Simulation summary

At the DFT (r2SCAN) level, Cu solute in TiSi (titanium silicide) (Pnma, #62) (chemical potentials bounded by the elemental phases or spontaneous vacancy formation, competing compounds not considered) (remark: this method missed its lab check) shows an activation energy for Ti-vacancy-mediated diffusion at equilibrium under Ti-rich conditions, referenced to the most stable site of 9.72 eV and an equilibrium Ea for Ti-vacancy-assisted diffusion from the ground-state site, Si-rich of 4.89 eV.